Calculated properties

Within hybrid DFT (HSE06), an interstitial Fe atom (Fe_i) in beta-silicon nitride (charge -2, spin 1, about Cs symmetry, nucleus: N with 4 Si at 1.80 to 1.89 Å, 2.78 Å from the atom with the most spin) (remark: the sign means little, as η is near 1) is found to have a quadrupole coupling eQVzz/h of ¹⁴N of -1.33 MHz and a field-gradient asymmetry η of 0.95.